{"compound": "LaTi2Al20", "space_group": "Fd-3m", "method": "revPBE", "ΔEf [eV atom⁻¹]": -0.24}